First-principles data

Task: estimate the PET-MAD-S 1.6 (machine-learned potential) result for NbZn (P4/mmm).
Answer: lowest zone-center optical phonon frequency (negative if imaginary) 168.7 1/cm